First-principles data

ordered SnS1.25Se0.75 in R3m, Al substitutional on Sn (next to 3 S and 3 Se), 1 of 8 replaced | r²SCAN | total spin magnetic moment of the cell: 0.997 μB | largest local spin magnetic moment μ_spin: 0.178 μB
Pb3GeSn2 in Imm2 | PBE+D3(BJ) (remark: doubtful: it includes the strain energy of another functional's geometry) | E_form: 0.3 eV per atom
TiSnSe2Te2 in Pm, sheet, 1 layer | rev-vdW-DF2 | calculated E_g: 0.0 eV
BiKS2, (11-20) thin film, slab thickness of about 10 Å | HSE06@PBE | calculated E_g: 1.8 eV
Mg3SrSe4 in Pm-3m | PET-OMAD-S (machine-learned potential) | E_form: -1.3 eV per atom
ordered PbSi1.5Ge2.5 in C2 | PET-MAD-S 1.6 (machine-learned potential) | bulk modulus K: 61 GPa
LuF3 in P-3m1, (11-20) facet, film 7.7 angstroms in thickness | r²SCAN | mean NN distance: 2.144 Å | film thickness t from the outermost nuclear positions: 6.090 Å | minimum distance between any two atoms: 2.109 Å
Nb3Ba2KO9 in P-3m1, neutral Nb-site vacancy (site 1 of 2), 30-atom supercell | GGA-PBEsol | average nearest-neighbor outward relaxation at the defect site: 0.146 Å | largest displacement of a host atom: 0.176 Å
Si3C5 in Cm, atomically thin sheet, layer count 2 | rev-vdW-DF2 (remark: doubtful) | electron affinity χ: 4.4 eV
BaTiSi3O9 in P-6c2, neutral Li interstitial, 28-atom cell, from the pure elements | WC (remark: doubtful: it includes the strain energy of another functional's geometry) | energy of formation: 0.0 eV
SnPbSTe in R3m | PET-MAD-S 1.6 (machine-learned potential) (remark: without LO-TO splitting) | maximum zone-center phonon frequency (no LO-TO splitting): 159 cm^-1
FeGa in Pm-3m, (110) surface, 6.1 Å film | r²SCAN | total magnetic moment per atom: 1.4 μ_B/atom